Calculated properties

NaOsO3 [Fd-3m, cubic]
functional: r2SCAN
volume per atom: 13.1 A^3/atom

orthorhombic perovskite KCaF3
functional: PBE
volume per atom: 17.3 A^3/atom

Ra2AcSbO6 [P63mc, hexagonal]
functional: HSE06
volume per atom: 19.1 A^3/atom

Mn(OH)3 [Cc, monoclinic]
functional: r2SCAN+U+rVV10
volume per atom: 7.4 A^3/atom

Mn14Ni8Si7 [Fm-3m]
functional: r2SCAN+rVV10
volume per atom: 12.5 A^3/atom

PaSe2Cl [P21/m, monoclinic]
functional: optB86b-vdW
volume per atom: 26.1 A^3/atom

KReCl4 [P4/mmm]
functional: r2SCAN
volume per atom: 31.8 A^3/atom

CoSc7I12 [R-3]
functional: r2SCAN+U
volume per atom: 33.7 A^3/atom